Simulation summary

Formula  Symmetry  Case  Theory  Result
Co1 Ga1 Ru1 Ti1  F-43m  under 4 GPa  HSE06 hybrid DFT  lowest optical phonon at the zone centre (negative if imaginary) 239.5 cm⁻¹
Fr1 Lu1 Se2  R-3m  +1.6% isotropic strain within the (10-10) plane  r2SCAN meta-GGA  energy relative to the unstrained cell 4.194 meV/atom; mean in-plane stress, positive in tension 1.281 GPa